Within optB88-vdW//rev-vdW-DF2, the dissociation step *CH2C(C)CHC → *CH2CCHC + *C on the (0001) facet of Ru (remark: the same calculation in rev-vdW-DF2 missed its lab check) is found to have an activation barrier from the adsorbed reactant of 1.52 eV.
Within optB88-vdW//rev-vdW-DF2, the reaction CHC(O)CCO* → CHC(C)O* + CO* on Ir(211) (remark: the same calculation in rev-vdW-DF2 missed its lab check) is found to have an activation barrier from the adsorbed reactant of 0.46 eV.
Within r2SCAN+rVV10//rev-vdW-DF2, the AlF(a) → Al(a) + F(a) dissociation step on the Mo(110) facet (remark: the same calculation in rev-vdW-DF2 missed its lab check) is found to have an activation barrier from the adsorbed reactant of 1.25 eV and an energy of the transition state relative to the gas-phase reactant of -1.77 eV.
SiCl2N(CH3)2(ads) → N(CH3)2(ads) + SiCl2(ads) on C49-TiSi2(021) (Si termination, a < c < b) was studied in rev-vdW-DF2 (remark: this method missed its lab check; the barrier may be too low, as DFT didn't follow the whole path), where its activation barrier from the adsorbed reactant equals 0.41 eV.
the reaction Rh(CH2CHCH2)3* → Rh(CH2CHCH2)2(CH2CHCH)* + H* on Rh(111) precovered with 5.1 O per nm² (1.57 nm² cell) was studied in RPBE//rev-vdW-DF2 (remark: the reactant is unbound in this method, so this means little), where its activation barrier from the adsorbed reactant equals 1.07 eV.
Within r2SCAN+rVV10//rev-vdW-DF2, the reaction (Cp)* → CHCHCHCHCH* on Co/Si-terminated CoSi(100) (remark: the same calculation in rev-vdW-DF2 missed its lab check; the barrier may be too low, as DFT didn't follow the whole path; the slab's lower magnetic state isn't used) is found to have an activation barrier from the adsorbed reactant of 1.08 eV.